formula  space group  system  theory  remark  result
α-quartz SiO2  P3221  C on Si's site next to a vacancy of O, net spin 1 μB at charge +1 and 0 μB at charge 0, in a metastable form at charge +1  HSE06 + one-dimensional multiphonon theory  one charge is never the lowest (negative U); one vibration describes it poorly; near or past the s-wave limit, so it only shows fast capture; such values missed their lab check badly, and real capture can be far faster  direct non-radiative multiphonon capture cross-section for holes at 300 K, defect initially in charge state 0 2.8e-14 cm²; direct non-radiative multiphonon capture cross-section for holes at 150 K, defect initially in charge state 0 4.3e-14 cm²; direct non-radiative multiphonon capture cross-section for holes at 450 K, defect initially in charge state 0 2.1e-14 cm²; direct multiphonon hole capture coefficient at 300 K for the defect in charge state 0 1.6e-07 cm³/s; Ea(σp) near 300 K, q = 0 before capture -0.02 eV
fluorinated m-HfO2(-111) (18.3 F/nm²)  -  one impact of a neutral 50 eV Ar atom, θ = 0°, impact point 0.1 Å from the topmost atom, F, trajectory 0.08 Å from F sitting 1.8 Å above the top and 0.69 Å from top-level Hf, T = 0 K, at the instant of maximum force on the projectile  PBEsol on r2SCAN geometries  not checked against measurements; one trajectory, not a mean  PE vs. resting slab + distant projectile 21.91 eV